Computed values

- YIn3Ir4O14 (R-3m): SevenNet-l3i5 (machine-learned potential) aggregate shear-wave velocity VS 2.956 km/s, Debye temperature ΘD from the average sound velocity 431.5 K
- V3W2Al (P4/mmm), neutral antisite W on the Al sublattice, 24-atom simulation cell: vdW-DF3-opt1 density of states within about 0.4 eV of the Fermi energy 0.848 states/eV per atom
- AsP3Se6 (Cm): r2SCAN+D3(BJ) CBM effective mass 0.15 m_e
- CdHg3SSe3 (Amm2): Stillinger-Weber (force field) aggregate shear-wave velocity VS 1.758 km/s, Debye temperature ΘD from the average sound velocity 194.7 K
- SrBi2Al2O7 (R32): DD-RSH-CAM computed largest spacing between adjacent energy levels near the Fermi level 6.050 eV, computed energy gap between occupied and unoccupied states 6.050 eV
- GaB2As2Sb (Cm), neutral vacant As site, 30-atom cell, μi = μi(pure element): PET-MAD-S 1.6 (machine-learned potential) (remark: doubtful: a label or description may not fit the structure that was computed) E_form 1.0 eV
- Ba3YFe2O9 (P-3m1), neutral Ba vacancy (site 2 of 2), 30-atom cell, from the pure elements: vdW-DF-cx (remark: doubtful: it includes the strain energy of another functional's geometry) E_form 8.6 eV
- WTi2VC4 (P-1), Mo atom occupying a W lattice site, 1 out of 4: DFT-r2SCAN lattice parameter a 3.026 Å, b-axis length 5.235 Å, lattice constant c 5.273 Å, average distance from the dopant site to its 6 nearest neighbors 2.160 Å, per-atom volume change ΔV/V0 -0.021 %
- yttrium nickel borocarbide (I4/mmm), (100) surface plane, 3.5 Å thick layer: DFT-r2SCAN computed Eg 0.0 eV [experimental value: bulk YNi2B2C (I4/mmm): band gap = 0 eV (a metal, no gap)]
- ordered Ba0.5Ca0.5 (P4/nmm), (100) surface plane, 14.0 Å thick layer: DFT-HSE06 computed Eg 0.0 eV
- Ag9Cu (Pmmm): PET-OMat-S (machine-learned potential) Hill shear modulus 20.60 GPa, E_Hill 57.38 GPa, isotropic Poisson ratio (VRH) 0.393, polycrystalline longitudinal sound velocity 3.425 km/s, aggregate shear-wave velocity VS 1.439 km/s, Debye temperature ΘD from the average sound velocity 187.4 K
- KMg2Cd2As3 (R-3m), (11-20) surface plane, 11.0 Å thick layer: r2SCAN+D3(BJ) electron affinity (EA) 3.5 eV
- rocksalt titanium(IV) carbide, Ru atom occupying a Ti lattice site, 1 out of 16: DFT-HSE06 density of states within about 0.4 eV of the Fermi energy 0.245 states/eV per atom
- Sc8Se (P-62m), neutral vacant Sc site (12-fold site), Se-rich environment, 27 atoms per supercell: DFT-PBEsol E_form 1.6 eV
- MgMnP (P4/nmm), (100) surface, 9.3 Å film: DFT (LDA) (remark: doubtful: it includes the strain energy of another functional's geometry) surface energy σ 1.8 J/m2
- Sr2PbZr3F18 (Immm): DFT-r2SCAN (remark: doubtful: two programs disagree under PBEsol) CBM effective mass 3.66 m_e
- Sc4BBrCl4 (C2/m), neutral vacant Sc site (next to 1 B and 5 Cl), 30-atom cell, μi = μi(pure element): DFT-HSE06 (remark: doubtful: it includes the strain energy of another functional's geometry) E_form 1.4 eV
- K2LiGaAs2 (Cmce), (110) surface plane, 14.4 Å thick layer: r2SCAN+rVV10+SOC IP 3.5 eV
- Mg5Rh4Ga2 (P-1), (001) surface plane, 14.9 Å thick layer: HISS (remark: doubtful: it includes the strain energy of another functional's geometry) surface energy σ 1.7 J/m2
- MnIr5, (010) film, ca. 11 Å thick, outermost iridium exchanged for rhodium: vdW-DF-cx magnetization M 0.3 Bohr magnetons per atom
- AuAg14Zn (Amm2): SOGGA density of states within about 0.4 eV of the Fermi energy 0.259 states/eV per atom
- LuSeO3F (P2_1/m), (010) surface plane, 3.4 Å thick layer: r2SCAN+D4 IP 6.6 eV
- SnSi5 (Cmc2_1): DFT-r2SCAN lattice parameter a 3.948 Å, b-axis length 11.20 Å, lattice constant c 12.87 Å
- In7GaP3As5 (P1), neutral antisite P on the As sublattice (site 4 of 5), 32-atom cell, μi = μi(pure element): PET-OMat-S (machine-learned potential) E_form 0.0 eV
- ordered Zr0.5Ti0.5Te2 (P2/m), neutral vacant Ti site, 48-atom simulation cell: r2SCAN+D3(BJ) average displacement of first-nearest-neighbor atoms away from the defect site 0.039 Å, largest displacement of a host atom 0.116 Å
- Ti5NbAl6 (Immm), (001) surface plane, 17.8 Å thick layer: DFT-HSE06 density of states within about 0.2 eV of the Fermi energy 0.493 states/eV per atom
- Hf4TaSb4 (I4/m): PET-MAD-S 1.6 (machine-learned potential) formation energy from the elements -0.5 eV/atom
- As7P (P1): r2SCAN+D3(BJ) mean interatomic distance between arsenic and its 3 nearest neighbouring atoms 2.452 Å
- BaNi3Zn2 (P6/mmm), Ga atom occupying a Zn lattice site, 8.33% Ga substitution: r2SCAN+rVV10 density of states within about 0.4 eV of the Fermi energy 0.465 states/eV per atom
- Ni4Pd (Immm): MACE-MPA-0 (machine-learned potential) mean atomic volume 12 A^3/atom
- HPb2PF10 (P-1): r2SCAN+rVV10 lattice parameter a 4.528 Å, b-axis length 4.704 Å, lattice constant c 8.715 Å
- Mg4VO5 (I4/m): DFT-r2SCAN (remark: not the ground state) CBM effective mass 0.37 m_e